Simulation summary

Compound	Space group	System	Method	Remark	Result
baddeleyite-type HfO<sub>2</sub>	-	substitutional In impurity at the Hf site next to a substitutional La impurity at the Hf site (In<sub>Hf</sub>–La<sub>Hf</sub>), charge -1, spin 1/2, about C1 symmetry, nucleus: O with 1 O at 2.12 Å and 3 Hf at 2.16 to 2.18 Å, with the most spin	DFT-HSE06	this charge is never the stable one	¹⁷O A-tensor eigenvalue of smallest magnitude 6.96 MHz; oxygen-17 hyperfine interaction tensor eigenvalue with the middle absolute value 7.68 MHz; largest-magnitude principal value of the ¹⁷O hyperfine tensor -233 MHz; core contribution to the ¹⁷O Fermi contact term 68.7 MHz
Si-substituted GaP (F-43m, P-site dopant fraction 6.25%, dopant concentration 1.5×10²¹ cm⁻³)	-	without spin-orbit coupling, periodic arrangement of neutral dopant atoms, undoped bulk r2SCAN cell dimensions	DFT-r2SCAN	the same calculation in HSE06 missed its lab check	computed carrier-induced bandgap shift at matched hole density (undoped host, uniform neutralising background) 0.047 eV; Drude effective mass of the pure host with as many valence-band holes on a homogeneous negative background 0.488 mₑ; unscreened plasma energy of the pristine host with as many holes and a uniform compensating background charge 2.09 eV
BN	F-43m	Ir on B's site	DD-RSH-CAM	-	shortest Ir–N bond length, q = -1 1.91 Å; displacement of Ir from the lattice site in charge state -1 0.00 Å; shortest Ir–N bond length, q = -2 1.91 Å; displacement of Ir from the lattice site in charge state -2 0.10 Å
anatase TiO<sub>2</sub>(101), bare	-	reaction AlMe2(OiPr) → AlMe(OiPr)* + Me* (dissociative adsorption), 1.16 nm² surface cell	RPBE//r²SCAN+rVV10	r2SCAN+rVV10 missed its lab check on barriers; a lower path may exist	E(TS) − E(adsorbed reactants) 0.84 eV; ΔE<sub>TS</sub> (vs. separated reactants) 0.09 eV; reverse barrier height 0.85 eV
Al<sub>3</sub>Ir	#194	Na<sub>3</sub>As-type, uniaxial tension along [0001], other stress components relaxed	DFT-r2SCAN	-	minimum phonon frequency over q-points commensurate with a small supercell at a tensile strain of 12.5% (excluding acoustic modes at Γ, imaginary given as negative) 1.00 THz
the reaction CoCp(CO)2* → CoCp(CO)* + CO* on Co/Si-terminated CoSi2(110)	-	-	rev-vdW-DF2	this method puts whole depositions too far uphill	Δ<sub>r</sub>E for separately adsorbed species -1.24 eV
inward hopping of H atoms at the RuAl(110) surface with Al/Ru termination	-	1.3 H/nm², most stable surface site → most stable subsurface site within the top 2.15 Å	r²SCAN+rVV10 on rescaled rev-vdW-DF2 geometries	not checked against measurements; the slab may have a lower magnetic state	overall electronic energy barrier (w/o ZPVE) 1.10 eV
a-In<sub>2</sub>O<sub>3</sub>	-	O atom (bonded to 3 In at 2.06 to 2.22 Å), sample 7, generated by quenching, no defect introduced	LAK on r²SCAN geometries	such values missed their lab check; a learned potential made the glass	oxygen-17 quadrupolar coupling C_Q -1.28 MHz
near-interface Al-O bond (regular, non-defective) in the Al<sub>2</sub>O<sub>3</sub>/In<sub>0.5</sub>Ga<sub>0.5</sub>As(001) stack with the As-terminated substrate	-	1.7 Å into the amorphous Al2O3 from interface 1, the upper As-terminated (001) face of In0.5Ga0.5As against Al2O3, total charge 0, reaction: Al-O + H2 → Al-H + H-O	RPBE + transition-state theory with a kT/h prefactor	one path at one site in one model; may include a change elsewhere in the stack; not checked against measurements	log₁₀ of the forward reaction rate (s⁻¹) including zero-point energy at 125 °C 2.5; log₁₀ of the forward reaction rate (s⁻¹) including zero-point energy at 400 °C 7.0; log10 of the backward rate constant in s⁻¹, including ZPE correction, at 125 °C -1.9; log10 of the backward rate constant in s⁻¹, including ZPE correction, at 400 °C 4.4
cubic zinc blende Al<sub>0.67</sub>Sc<sub>0.33</sub>N with As replacing 8.33% of the anions	-	zero pressure, one Al<sub>32</sub>Sc<sub>16</sub>N<sub>44</sub>As<sub>4</sub> SQS	DFT (LDA)	not checked against measurements	energy relative to the wurtzite phase 104.0 meV per formula unit
4H-CSi	#186	substitutional S impurity at the C site next to a Si vacancy defect (S<sub>C</sub>–Vac<sub>Si</sub>), C_h–Si_k site pair, total magnetization 1 μ_B (q = -1) and 0 μ_B (q = -2)	HISS	this method missed its lab check	double acceptor level (1-/2-) above E<sub>v</sub> 2.63 eV; double acceptor level (1-/2-) below E<sub>c</sub> 1.05 eV
gaseous SiFI2	-	name: fluorodiiodosilyl radical	binary-encounter-Bethe (BEB) theory on Hartree-Fock orbitals with an ωB97M-V threshold	this method missed its lab check	maximum of the total ionization cross section σ<sub>ion</sub>(E) for electron collisions 13.5 Å²